interface between CoAl and H-terminated diamond (110) by r²SCAN with HSE06 band edges (remark: this method failed its lab check) -> φBn 4.91 eV, φBp 0.38 eV
Mo (110) on a HfSiO₄ (100) (zircon structure) substrate by r²SCAN+rVV10 with HSE06 band edges -> φBn 2.53 eV
interface between PtCoO₂ and GaN (000-1) by r²SCAN with HSE06 band edges (remark: this method failed its lab check) -> φBn 1.48 eV, φBp 1.67 eV
Nb₂AlC (0001) (P6₃/mmc)/WO₃ (001) (P4/nmm) contact by r²SCAN+rVV10 with HSE06 band edges (remark: this method failed a lab check: a barrier's change between two metals on one substrate) -> φBn -0.96 eV, φBp 2.63 eV
PtGe₂ (101) (Pnnm)/Ca₄P₂O (001) (I4/mmm) contact by r²SCAN+rVV10 with HSE06 band edges (remark: this method failed a lab check: a barrier's change between two metals on one substrate) -> φBn 0.87 eV, φBp 1.16 eV
interface between Dy and 6H-SiC (0001) by r²SCAN with HSE06 band edges (remark: this method failed its lab check; 4f levels left out) -> φBn 0.64 eV, φBp 2.27 eV
Co2Si on SiGe(001) by r²SCAN with HSE06 band edges -> φBn 0.63 eV, φBp 0.40 eV
CaTi₂O₄ (001) (Cmcm)/CuInO₂ (01-12) (R-3m) contact by r²SCAN+rVV10 with HSE06 band edges (remark: this method failed a lab check: a barrier's change between two metals on one substrate) -> φBn 0.23 eV, φBp 1.46 eV
interface between Ni₃Si and Si (110), with interfacial Ga by r²SCAN with HSE06 band edges (remark: this method failed its lab check) -> φBn 0.57 eV, φBp 0.55 eV
α-In₂Se₃ monolayer (tetrahedral In down) supported on Pt (111) by r²SCAN+rVV10 with HSE06 band edges (remark: this method failed a lab check: a barrier's change between two contacts, against spectra) -> φBn 0.644 eV, φBp 0.893 eV
Rh (111) on an Y₂O₃ (110) (bixbyite structure) substrate by r²SCAN+rVV10 with HSE06 band edges -> φBn 2.71 eV
Cu2Sb on GaAs(001) by r²SCAN with HSE06 band edges (remark: this method failed its lab check) -> φBn 0.75 eV, φBp 0.48 eV
HfSi on Si(111), with segregated Sr by r²SCAN with HSE06 band edges (remark: this method failed its lab check) -> φBn 0.17 eV, φBp 0.95 eV
ZrIr2 on β-Ga2O3(001) by r²SCAN with HSE06 band edges (remark: this method failed its lab check) -> φBn 0.05 eV, φBp 4.13 eV
CuSe₂ (010) (Pnnm)/IrF₃ (10-14) (R-3c) contact by r²SCAN+rVV10 with HSE06 band edges (remark: this method failed a lab check: a barrier's change between two metals on one substrate) -> φBn 2.41 eV, φBp 0.82 eV
amorphous Si0.8Al0.2O1.38N0.35 on 4H-SiC by r²SCAN with hybrid band edges (remark: a learned potential made the glass; this method failed a lab check: barrier for electrons) -> conduction-band offset ΔEc (insulator relative to the semiconductor) 2.269 eV